Computed values

r2SCAN+rVV10 gives the ligand transfer F* + BCl3 → Cl* + BFCl2, which hands Cl to a top Ga atom (originally bonded to 5 F) on 5-coordinated surface site of GaF₃ (01-12) (2.01 nm² cell) (remark: the ligand ends on another atom) a Cl-Ga distance in the product between the atoms that were meant to bond of 3.88 Å.